Computed values

- Cr3W3Os2S8 (P1): HISS (remark: doubtful: the cell isn't fully relaxed) energy of mixing from W3OsS4 and Cr3OsS4 in the P-1 structure -44.00 meV/atom